Q: What does PBEsol ΔSCF on r2SCAN geometries give for the P$_{Si}$–V$_{Si}$ pair in 4H-carborundum (P6$_3$mc) (4H polytype, charge -3, on the Si site with 4 C at 1.88 to 1.89 Å and the Si site with 4 C at 1.89 to 1.90 Å, atom: P with 4 C at 1.69 to 1.85 Å, part of the defect) (remark: such values missed their lab check, which had only other elements)?
A: The P 2p XPS chemical shift vs. P on the Si site (q = +1) is -1.95 eV.